First-principles data

When a nanosheet of ZrTiP2Cl2 (space group Pm, no. 6) (3L) is calculated with DFT-LDA (remark: doubtful), the ionization energy is 6.52 eV.